- silicon (Fd-3m), He on an interstitial site at the Shockley partial with a 90° angle between Burgers vector and dislocation line, Burgers vector 1/6⟨112⟩, line along ⟨110⟩, glide plane (111), core structure: glide set, with the double-period reconstruction, one defect per 15.4 Å of line: r2SCAN (remark: this method missed its lab check) binding energy to the dislocation (positive if they attract, Fermi level 0.07 eV above the valence band) 0.56 eV, binding energy to the dislocation (positive if they attract, Fermi level 0.59 eV above the valence band) 0.56 eV